Simulation summary

When the reaction CH3* + H* → CH2* + H2(g) (elimination from an adsorbed fragment; the group's H leaves with the other site's H) at two neighbouring top atoms (In-CH3 and In-H) on H-passivated InN(0001), except at the reaction site (H on three top atoms in four, 1.30 nm² cell) is calculated with transition-state theory on r2SCAN+rVV10 (remark: not checked against measurements), the log₁₀ of the first-order rate constant for barrier crossing at 400 °C, in s⁻¹ is -4.0, the log₁₀ of the first-order rate constant for barrier crossing at 550 °C, in s⁻¹ is -1.2 and the log₁₀ of the first-order rate constant for barrier crossing at 700 °C, in s⁻¹ is 0.7. When the reaction Ge-H* + Ti(NMe2)4 → Ge-Ti(NMe2)3* + HNMe2 (ligand exchange on a hydrogen-ended surface) on Ge(100)-(2×1), with one H on each dimer atom (1.28 nm² cell) is calculated with transition-state theory on HSE06-D3(BJ)//r2SCAN+rVV10 (remark: not checked against measurements; a lower path may exist), the log₁₀ of the first-order rate constant for reaction from the adsorbed state, in s⁻¹, at 100 °C is 8.5, the log₁₀ of the first-order rate constant for reaction from the adsorbed state, in s⁻¹, at 200 °C is 9.4, the log₁₀ of the first-order rate constant for reaction from the adsorbed state, in s⁻¹, at 300 °C is 10.0 and the log₁₀ of the first-order rate constant for reaction from the adsorbed state, in s⁻¹, at 400 °C is 10.4.